Relaxed structures from a DFT study of W substituting for Ru at the coincidence interface of RuAl(110) with Si-terminated 3C-SiC(111)

They can include metastable forms and reference structures, such as a clean host or a free molecule. Learned potentials proposed many of the starting structures, and made any amorphous part.

A slab (Al78C80Ru77Si80W, net moment 20 μB), relaxed in r2SCAN with the first 66 atoms held:
316
Lattice="-8.9482 8.4365 0 -5.9655 -12.6547 0 0 0 33.66" pbc="T T F"
Si -3.815 -3.89 14.043
Si -0.074 -0.059 14.044
Si -10.504 2.497 14.022
Si -5.266 -9.76 14.102
Si -7.515 -7.658 14.121
Si -4.512 -6.818 14.068
Si -9.772 -5.571 14.098
Si -6.78 -4.674 14.054
Si -11.979 -3.455 14.092
Si -9.026 -2.583 14.074
Si -6.049 -1.75 14.074
Si -3.044 -0.958 14.117
Si -11.249 -0.465 14.066
Si -8.294 0.38 14.081
Si -5.274 1.254 14.079
Si -2.323 2.077 14.072
Si -7.533 3.328 14.097
Si -4.564 4.195 14.066
Si -9.776 5.386 14.07
Si -6.815 6.277 14.053
C -4.012 -8.504 14.644
C -8.513 -4.281 14.636
C -10.742 -2.168 14.622
C -6.299 4.602 14.642
C -7.003 -9.369 14.675
C -9.242 -7.257 14.709
C -3.278 -5.556 14.661
C -11.516 -5.171 14.701
C -5.529 -3.414 14.696
C -2.553 -2.675 14.686
C -7.768 -1.312 14.749
C -4.812 -0.457 14.726
C -10.011 0.809 14.672
C -7.011 1.589 14.706
C -4.04 2.533 14.726
C -9.258 3.713 14.658
C -8.579 6.693 14.696
C -6.235 -6.356 14.803
C -13.73 -3.068 14.751
C -1.851 0.372 14.762
Ru -6.372 -0.106 16.366
Ru -6.388 -4.475 16.504
Ru -9.369 -4.341 16.546
Ru -3.488 -0.151 16.487
Ru -0.463 -0.214 16.475
Ru -9.481 -8.559 16.567
Ru -6.478 -8.618 16.611
Ru -12.351 -4.352 16.628
Ru -3.326 -4.41 16.563
Ru -9.439 -0.077 16.608
Al -11.008 1.851 16.601
Al -7.975 -6.51 16.725
Al -10.937 -6.439 16.668
Al -4.968 -2.362 16.663
Al -13.923 -2.303 16.742
Al -2.024 -2.256 16.685
Al -10.909 -2.214 16.676
Al -7.884 -2.237 16.699
Ru -12.575 -0.149 16.739
Al -7.847 1.945 16.654
Al -4.851 2.02 16.721
Ru -6.439 4.141 16.685
Al -7.944 6.161 16.658
Al -7.885 -10.7 16.758
Al -4.991 -6.472 16.762
Ru -9.382 3.953 16.754
Si -5.339 -9.698 6.505
Si -7.563 -7.614 6.516
Si -4.584 -6.766 6.508
Si -9.772 -5.516 6.517
Si -6.808 -4.664 6.516
Si -3.834 -3.817 6.505
Si -9.021 -2.558 6.513
Si -6.063 -1.708 6.511
Si -3.092 -0.867 6.513
Si -11.297 -0.417 6.505
Si -0.132 -0.043 6.511
Si -8.303 0.399 6.507
Si -5.321 1.244 6.513
Si -2.345 2.087 6.515
Si -10.546 2.509 6.502
Si -7.563 3.347 6.508
Si -4.578 4.192 6.517
Si -9.808 5.454 6.509
Si -6.838 6.282 6.512
Si -12.038 -3.395 6.85
C -7.061 -9.309 7.135
C -4.078 -8.465 7.126
C -9.296 -7.202 7.14
C -6.314 -6.358 7.133
C -3.33 -5.513 7.117
C -11.532 -5.1 7.1
C -8.545 -4.248 7.138
C -5.564 -3.402 7.128
C -13.78 -2.98 7.09
C -2.586 -2.559 7.127
C -10.779 -2.133 7.093
C -7.797 -1.292 7.132
C -4.819 -0.448 7.133
C -1.842 0.394 7.137
C -10.039 0.814 7.122
C -7.056 1.657 7.125
C -4.073 2.503 7.138
C -9.296 3.764 7.121
C -6.313 4.609 7.13
C -8.556 6.716 7.134
Si -7.054 -9.308 9.035
Si -4.073 -8.467 9.031
Si -9.286 -7.206 9.04
Si -6.307 -6.364 9.035
Si -3.326 -5.519 9.017
Si -8.535 -4.254 9.043
Si -5.557 -3.408 9.028
Si -2.584 -2.567 9.027
Si -7.787 -1.298 9.031
Si -4.814 -0.454 9.033
Si -1.84 0.385 9.036
Si -10.036 0.813 9.023
Si -7.051 1.653 9.026
Si -4.067 2.498 9.039
Si -9.293 3.756 9.022
Si -6.313 4.6 9.03
Si -8.556 6.705 9.037
Si -11.527 -5.102 9.064
Si -13.775 -2.983 9.058
Si -10.773 -2.138 9.061
C -6.554 -11.006 9.648
C -11.027 -6.79 9.648
C -5.057 -5.104 9.64
C -13.269 -4.681 9.646
C -2.077 -4.261 9.637
C -12.514 -1.731 9.646
C -9.524 -0.883 9.638
C -11.771 1.224 9.636
C -8.784 2.065 9.641
C -5.802 2.912 9.648
C -8.044 5.014 9.648
C -8.781 -8.896 9.663
C -5.802 -8.059 9.659
C -8.041 -5.947 9.661
C -10.275 -3.838 9.659
C -7.288 -2.992 9.653
C -4.313 -2.146 9.653
C -1.337 -1.307 9.658
C -6.544 -0.036 9.657
C -3.565 0.803 9.663
Si -5.049 -5.112 11.534
Si -2.075 -4.268 11.533
Si -9.524 -0.886 11.546
Si -11.764 1.212 11.536
Si -8.776 2.057 11.541
Si -5.797 2.916 11.547
Si -6.544 -11.003 11.555
Si -8.778 -8.89 11.567
Si -5.79 -8.066 11.566
Si -11.028 -6.793 11.555
Si -8.032 -5.955 11.563
Si -13.264 -4.684 11.552
Si -10.27 -3.843 11.575
Si -7.284 -2.996 11.551
Si -4.31 -2.155 11.552
Si -12.502 -1.735 11.561
Si -1.335 -1.32 11.558
Si -6.542 -0.034 11.559
Si -3.561 0.801 11.564
Si -8.044 5.002 11.55
C -3.81 -3.849 12.146
C -11.251 -0.473 12.144
C -10.515 2.471 12.134
C -5.283 -9.77 12.176
C -7.514 -7.635 12.196
C -4.548 -6.798 12.164
C -9.773 -5.544 12.182
C -6.777 -4.695 12.16
C -12.014 -3.436 12.172
C -9.008 -2.576 12.165
C -6.039 -1.73 12.176
C -3.068 -0.897 12.2
C -0.092 -0.046 12.161
C -8.276 0.367 12.166
C -5.286 1.23 12.178
C -2.311 2.06 12.175
C -7.527 3.307 12.17
C -4.55 4.178 12.154
C -9.775 5.424 12.16
C -6.808 6.278 12.154
Ru -6.448 -10.726 18.744
Al -7.955 -8.586 18.709
Ru -12.405 -6.478 18.733
Ru -3.461 -6.506 18.736
Ru -9.44 -6.446 18.725
Al -13.896 -4.377 18.742
Al -7.91 -4.359 18.684
Al -4.94 -4.378 18.684
Ru -9.409 -2.262 18.697
Ru -6.422 -2.255 18.67
Ru -12.409 -2.235 18.727
Ru -3.474 -2.239 18.7
Al -10.872 -0.157 18.746
Al -4.961 -0.154 18.698
Al -1.945 -0.174 18.73
Al -7.912 -0.148 18.703
Ru -3.438 1.926 18.744
Ru -9.432 2 18.659
Ru -6.418 1.951 18.697
Al -4.901 4.066 18.749
Ru -9.424 6.149 18.68
Al -5.024 -8.596 18.829
Ru -6.464 -6.479 18.757
Al -10.94 -4.347 18.761
Al -10.989 4.08 18.793
Al -7.884 4.071 18.831
Ru -9.411 -8.59 20.844
Al -10.939 -6.475 20.814
Al -7.935 -6.469 20.845
Al -4.97 -6.487 20.846
Ru -9.418 -4.36 20.838
Ru -6.438 -4.356 20.824
Ru -3.485 -4.372 20.847
Al -13.906 -2.258 20.849
Al -10.908 -2.254 20.836
Al -7.917 -2.257 20.816
Al -4.957 -2.256 20.831
Al -1.974 -2.268 20.831
Ru -3.459 -0.161 20.837
Ru -0.471 -0.17 20.834
Ru -9.405 -0.144 20.824
Ru -6.44 -0.146 20.813
Al -10.88 1.959 20.794
Al -7.937 1.962 20.814
Al -7.928 6.165 20.833
Al -7.929 -10.717 20.864
Ru -6.475 -8.602 20.877
Ru -12.416 -4.37 20.851
Ru -12.399 -0.146 20.858
Al -4.939 1.951 20.851
Ru -9.429 4.069 20.852
Ru -6.419 4.055 20.863
Ru -9.48 -6.478 22.892
Ru -3.399 -6.477 22.884
Ru -12.421 -2.255 22.95
Ru -9.401 -2.264 22.941
Al -10.899 -0.168 22.948
Al -7.934 -0.153 22.942
Al -4.954 -0.15 22.942
Al -1.965 -0.159 22.948
Ru -6.45 1.953 22.95
Ru -9.416 6.175 22.95
Ru -6.441 -10.692 22.989
Al -7.933 -8.59 22.988
Al -4.963 -8.583 22.964
Ru -12.404 -6.481 22.965
Ru -6.446 -6.478 22.965
Al -13.895 -4.369 22.958
Al -10.916 -4.35 22.951
Al -7.918 -4.373 22.954
Al -4.968 -4.372 22.967
Ru -6.44 -2.268 22.971
Ru -3.473 -2.26 22.96
Ru -3.447 1.949 22.972
Ru -9.424 1.961 22.956
Al -4.941 4.048 22.968
Al -10.917 4.085 22.957
Al -7.93 4.065 22.953
Al -8.116 -6.482 24.866
Al -4.766 -6.475 24.857
Al -10.911 -2.261 25.013
Ru -9.432 -0.151 25.045
Ru -3.46 -0.155 25.041
Ru -0.466 -0.158 25.041
Ru -6.452 -0.15 25.035
Ru -9.427 4.071 25.049
Al -7.915 -10.7 25.097
Ru -9.414 -8.612 25.079
Al -10.907 -6.488 25.08
Ru -12.393 -4.372 25.05
Ru -9.411 -4.355 25.061
Ru -3.468 -4.348 25.066
Al -13.9 -2.263 25.08
Al -7.926 -2.261 25.072
Al -4.97 -2.263 25.086
Al -1.957 -2.255 25.054
Ru -12.415 -0.165 25.06
Al -4.962 1.949 25.058
Al -10.92 1.965 25.073
Al -7.946 1.96 25.071
Ru -6.437 4.06 25.05
Al -7.919 6.171 25.076
Ru -6.436 -8.404 25.268
Ru -6.445 -4.555 25.262
W -6.437 -6.479 26.882
Al -10.867 -4.454 27.142
Al -13.87 -4.396 27.139
Al -4.991 -0.174 27.131
Al -10.958 -0.072 27.139
Al -7.959 -0.13 27.135
Al -1.928 -0.13 27.133
Al -10.939 4.066 27.14
Al -7.933 4.066 27.128
Al -4.929 4.064 27.148
Ru -6.406 -10.731 27.181
Al -4.823 -8.754 27.242
Ru -12.373 -6.504 27.172
Ru -9.195 -6.5 27.171
Ru -3.685 -6.461 27.163
Al -8.053 -4.209 27.241
Al -4.853 -4.184 27.243
Ru -12.317 -2.329 27.151
Ru -9.507 -2.197 27.151
Ru -6.474 -2.229 27.176
Ru -3.406 -2.186 27.164
Ru -3.512 1.881 27.171
Ru -9.457 1.98 27.166
Ru -6.452 1.957 27.155
Ru -9.416 6.172 27.155
Al -8.027 -8.777 27.253
